Q: What does rev-vdW-DF2//r2SCAN+rVV10 give for CH₄ on Ge(110) whose top Ge atoms each carry one H (molecular adsorbate, areal density 0.74 nm⁻²) (remark: not checked against measurements)?
A: The Ead (negative values indicate attraction to the surface) is -0.10 eV.

Q: What does HSE06 give for In on Hf's site next to In on Hf's site in monoclinic HfO2 (space group P21/c) (charge -1, spin 1/2, about C1 symmetry, nucleus: O with 2 Hf at 2.01 to 2.04 Å and 1 In at 2.22 Å, 2.74 Å from the atom with the most spin) (remark: this charge is never the stable one)?
A: The isotropic ¹⁷O hyperfine constant A_iso is -4.95 MHz, the electron–nuclear dipolar coupling constant T for ¹⁷O (A∥ = A_iso + 2T) is -6.31 MHz, the oxygen-17 quadrupole coupling constant (QCC) is 0.72 MHz, the EFG asymmetry parameter η is 0.45, the site spin magnetisation (Voronoi-cell integration) is 0.034 electrons and the local s-channel spin population (PAW-sphere projection) is 0.001 electrons.

Q: What does r2SCAN+rVV10//rev-vdW-DF2 give for a CN adlayer on Al-terminated D0₂₃ ZrAl₃(110) (cell cross-section 1.47 nm^2) (remark: not checked against measurements; the surface itself rearranges; at best metastable in rev-vdW-DF2; may be far too high, as forms that rebuild the surface were set aside)?
A: The E_f/adsorbate (mean) at 10.2 per nm², gas references CH₄, NH₃ and H₂ is 2.50 eV.

Task: estimate the RPBE ΔSCF on r2SCAN+rVV10 geometries result for a Si atom (bonded to 2 Cl, and to 4 W of the surface) of intact adsorbed SiH2Cl2 on bare W(110) (coverage 0.88 per nm²) (remark: its lab check passed, but had no case like this; at best metastable, as a reacted form is lower).
Answer: binding energy of the Si 2p3/2 photoemission line (zero at the Fermi level, calibrated using one measured line) 101.05 eV

Q: What does HSE06 give for C on Al's site in InAl3P4 (space group P-43m) (an ordered alloy) (remark: a charge may not be stable; the host's gap may be too narrow; this method missed its lab check)?
A: The donor level (+1/0) above Ev is 1.60 eV, the donor level (+1/0) below Ec is 0.80 eV, the acceptor level (0/-1) above Ev is 1.77 eV and the acceptor level (0/-1) below Ec is 0.63 eV.

Q: What does r²SCAN give for the recoil ejection of AlF from the surface of F/Al(111) at a coverage of 3.6 atoms/nm² (collective outward-normal kick to AlF, 3 Al-Al and 2 Al-F surface bonds, Al 1.57 Å below the highest atom, 0.83 nm² cell, 0 K) (remark: this method missed its lab check on differences between elements' cohesive energies)?
A: The frozen-fragment dissociation energy for loss of neutral AlF is 3.82 eV.

Q: What does r²SCAN give for interstitial H near the Si(001)/Si₄O₅N₂ interface (0.0 Å inside a-Si₄O₅N₂ from interface 1, Si coordination number 1 (q = +1) and 1 (q = -1)) (remark: one site in one model; includes a wider rearrangement of the stack; its rebonding leaves an atom further out short of a bond; not converged with the cell's size; the same calculation in HSE06 missed its lab check)?
A: The thermodynamic charge-state transition energy (0/-1) from the top of the silicon valence band is 0.39 eV.

Task: estimate the r2SCAN with HSE06 band edges result for tellurium incorporated on the phosphorus sublattice in cubic Ga₃AlP₄ (space group P-43m) (chemically ordered alloy, growth conditions giving the lowest formation energy, Δμ(Te) = -0.24 eV, Δμ(P) = -0.4 eV with respect to elemental Te and P) (remark: not checked against measurements).
Answer: E_form at the VBM (q = +1) -0.42 eV, E_form at the VBM (q = -1) 4.20 eV and energy of defect formation with the Fermi level at the gap centre 0.72 eV

Task: estimate the PBE0-D3(BJ)/SMD//B3LYP-D4 result for SiF₃-CH₂SiH₃ Si-C bond oxidation by aqueous H₂O₂, cluster model of SiC or SiCO (stepwise oxidation mechanism, 3 additional explicit waters, etchant concentration 1 mol/L) (remark: this method missed its lab check; in ωB97M-V/SMD it lies below a neighboring minimum, so is no barrier from that side).
Answer: Gibbs free energy of the first transition state (Si-O bond formation and H transfer) relative to the separated reactants at 25 °C 44.5 kJ/mol

Q: What does r²SCAN give for a near-interface V_N in a pseudomorphic Al₀.₅Ga₀.₅N/GaN(0001) heterostructure (1.6 Å into the GaN from interface 1, the Ga face, (0001), of GaN against Al0.5Ga0.5N, total charge +2, reaction: H in the N vacancy → the vacancy + H on a nearby anion) (remark: one path at one site in one model; not checked against measurements)?
A: The forward activation energy is 2.28 eV, the reverse activation energy is 0.90 eV and the total-energy change from initial to final state is 1.38 eV.

Q: What does ωB97X-D3(BJ) give for the product complex for the gas-phase protonolysis reaction InHCl₂ + H₂ → InH₂Cl + HCl (spin singlet)?
A: The entropy change from the isolated reactants at 298 K and 1 bar is -96.8 J/(mol K) and the total Hirshfeld charge of the reactant 1 fragment is -0.01 e.

Task: estimate the PBEsol on rescaled r2SCAN geometries result for a single He atom inserted into amorphous Ti₃₅Al₁₅N₅₀ (in one cell, at the highest saddle of the easiest endless path, with nearby atoms N 1.95, N 2.04, Ti 2.18, Ti 2.27, Ti 2.60 Å away, without zero-point energy) (remark: not checked against measurements; the glass itself settled at a site, which makes this unsure; for H in metallic glasses such barriers are mostly above the measured ones; a learned potential made the glass).
Answer: activation energy for diffusion Qd 2.02 eV

Task: estimate the r2SCAN+rVV10//rev-vdW-DF2 result for adsorbed MoO₂ on the (321) surface of molybdenum (cell cross-section 1.11 nm^2) (remark: not checked against measurements; lies above a mixture of thinner and denser layers in rev-vdW-DF2).
Answer: mean energy of adsorption per adsorbed species at 6.3 nm⁻² (more negative = stronger binding, zero = unbound) -7.36 eV

Task: estimate the GGA-PBEsol result for Na/Y co-substituted ZnO in the layered hexagonal phase, kept flat, with cation-site fractions of 16.7% and 16.7%, respectively (stress-free, Zn₃₂Na₈Y₈O₄₈ SQS supercell, one configuration) (remark: not checked against measurements).
Answer: unit-cell edge length a 3.549 Å and lattice parameter c 4.566 Å

Q: What does PBEsol on HSE06 geometries give for beryllium incorporated on the gallium sublattice in gallium nitride (charge 0, spin 1/2, about C3v symmetry, nucleus: Ga with 4 N at 1.94 to 1.95 Å, 4.37 Å from the atom with the most spin, mean of 6 alike) (remark: the isotropic part lacks core polarization)?
A: The gallium-69 contact hyperfine constant is -8.05 MHz and the Ga-69 dipolar hyperfine constant A_dip (A∥ = A_iso + 2A_dip) is 0.93 MHz.

Q: What does r2SCAN+rVV10//rev-vdW-DF2 give for BH₃ on Rh(211) in the presence of preadsorbed acac (1.7 ligands/nm²) (1.78 nm² cell, acac: acetylacetonate) (remark: the same calculation in rev-vdW-DF2 missed its lab check on clean surfaces; the slab's lower magnetic state isn't used; the clean surface's cell may differ in width)?
A: The adsorption energy penalty vs. the clean surface (positive = weaker binding) is 0.04 eV.

Task: estimate the HISS result for vacant O site near the junction of SiO₂ with the (001) surface of Si (0.5 angstroms inside the SiO₂ (amorphous) from interface 1) (remark: one site in one model; shallow levels aren't counted).
Answer: charge state of lowest formation energy over the whole Si band gap 0.00 e

Q: What does r2SCAN+rVV10//rev-vdW-DF2 give for the reaction H2* → 2 H* on Ni/Si-terminated NiSi(111) precovered with 1.9 (EtCp) per nm² (1.54 nm² cell) (remark: the same calculation in rev-vdW-DF2 missed its lab check on clean surfaces' barriers; any barrier to entering the layer is left out)?
A: The transition-state energy referenced to the vapour-phase reactant is 0.12 eV.

Q: What does GGA-PBEsol give for Al₀.₆₇Sc₀.₃₃N (wurtzite), Mg content 2.08% and Si content 2.08% of cation sites (0 GPa, Al₃₀Sc₁₆SiMgN₄₈ quasirandom supercell, single configuration, one polar domain) (remark: not checked against measurements)?
A: The piezoelectric coefficient e33 is 2.67 C m⁻², the piezoelectric coefficient e31 is -0.75 C m⁻², the piezoelectric coefficient e15 is -0.25 C m⁻² and the e31,f piezoelectric coefficient of a substrate-clamped film is -2.65 C m⁻².

Task: estimate the RPBE on r2SCAN+rVV10 geometries result for one Cd atom on free-standing monolayer 1H-MoSe2 with O in place of one Se of the upper face (remark: not checked against measurements).
Answer: ΔE‡ for downward passage through the sheet, relative to the landing site on the upper face 5.58 eV and Ea for penetration of the sheet from below, from the landing site 5.63 eV

Q: What does HSE06 give for the zirconium-vacancy pair (Zr_Si–V_Si) in α-quartz silica (lowest-energy configuration for each charge state) (remark: the supercell may bias an open shell's anisotropy; depends on the cell's size; not checked against measurements)?
A: The lowest principal value of the elastic dipole tensor for q = -1, EF = E_VBM (positive = expansive) is -11.6 eV, the middle eigenvalue of the elastic dipole tensor, charge state -1, EF at the valence band maximum (positive for lattice expansion) is 2.4 eV and the largest principal elastic dipole component, q = -1, Fermi level referenced to and set at the VBM (positive sign for lattice dilation) is 11.9 eV.

Q: What does RPBE on r2SCAN geometries give for the recoil ejection of Cu from the surface of Cl/Cu(100) at a coverage of 1.0 atoms/nm² (outward kick perpendicular to the surface on the Cu atom (8 Cu-Cu plus 1 Cu-Cl surface bonds, 1.67 Å below the top atom), 1.01 nm² supercell at 0 K) (remark: the same calculation in r2SCAN missed its lab check on differences between elements' cohesive energies)?
A: The E_removal (neutral Cu to infinite separation, unrelaxed) is 3.23 eV.

Task: estimate the PBEsol ΔSCF on HSE06 geometries result for a Ge atom (bonded to 2 Si at 2.38 to 2.40 Å and 2 Ge at 2.42 to 2.45 Å; 3.8 Å from the defect's centre; 2.1 Å into the Si0.5Ge0.5 from the interface) at a Ge vacancy (charge -1; spin moment 1 μB; 4.9 Å into the Si0.5Ge0.5 from the interface) in a stack of coherent Si₀.₅Ge₀.₅/Si(001) heterostructure with Si₀.₅Ge₀.₅ strained to the substrate (remark: atoms' shifts narrowly missed their lab check; one small model of the interface; the mean of any spin-split line).
Answer: Ge 2p core-level shift relative to the mean binding energy inside defect-free Si₀.₅Ge₀.₅ -0.26 eV

Task: estimate the PBEsol on r2SCAN geometries result for Ca migration by the vacancy mechanism in AuAl2 (space group Fm-3m) (on Al's site, paired with a vacancy of Al) (remark: the same calculation in r2SCAN missed its lab check; may not be converged with the cell's size).
Answer: activation energy for diffusion with a frozen-in vacancy concentration 0.46 eV